| crystal | space group | theory | mean electronic relative permittivity | long-wavelength refractive index (mean over directions) |
|---|---|---|---|---|
| BiSbIn2S6 | Pm | DFT-PBEsol | 10.90 | 3.302 |